| crystal | symmetry | method | result |
|---|---|---|---|
| tetragonal MgRh4Zn8 | I4/mmm, no. 139 | r2SCAN meta-GGA | ε2^inter(3 eV) 7.7; ε2^inter(5 eV) 8.6 |
| orthorhombic Ca2CuSi | Amm2, no. 38 | r2SCAN meta-GGA | absorption cross section per unit volume of a small sphere in water from 400 to 700 nm 22 μm²/μm³; absorption cross section per unit volume of a small sphere in water from 700 to 1350 nm 7.3 μm²/μm³ |